Calculated properties

RuN (P-62m), same cell size and shape as TaN by GGA-PBEsol → computed E_g 0.0 eV